Simulation summary

r2SCAN gives a (111)-oriented surface of AlMnCu2 Heusler alloy (#225) (terminated by half a plane of Mn, with Cu beneath) a work function of 3.87 eV.

HSE06 gives magnesium at the copper position (Mg(Cu)) in ZnCu2GeSe2S2 (#31) (remark: further charges may be stable) a transition level above valence band (+1/0) of 1.44 eV and a transition level below conduction band (+1/0) of 0.02 eV.

r2SCAN gives a (012)-oriented surface of Pd3NiSi4 (#11) (terminated by 4 Si, with NiPd3 beneath) a tensile surface stress averaged over directions of -0.3 N/m.

HSE06 gives a (110)-oriented surface of BiLa3O7 (#63) (terminated by half a plane of La2Bi2, with 3 O beneath, from the bulk band edges) an electron affinity of 2.47 eV.

r²SCAN with HSE06 band edges predicts that MgO2 (#205) (remark: only lower bounds) has a p type limit above valence band of -0.49 eV.

r2SCAN predicts that a random alloy of Y0.267Sc0.733S (#225) has a mixing energy of 18.7 meV/atom, an interaction parameter of 0.191 eV per shared site, a density of 3.95 g/cm³ and a volume above Vegard's law of 0.5 %.

HSE06 gives a (001)-oriented surface of SnCaSr2Te4 (#10) (terminated by half a plane of SrSn, with 2 Te beneath, from the bulk band edges) an ionization potential of 3.53 eV.

r²SCAN with HSE06 band edges predicts that iron at the magnesium position (Fe(Mg)) in Mg4Sb2O9 (#165) (Wyckoff position 4d (1/3, 2/3, 0.31)) has a unpaired electrons (charge +3) of 3, a unpaired electrons (charge +1) of 5 and a unpaired electrons (charge 0) of 4.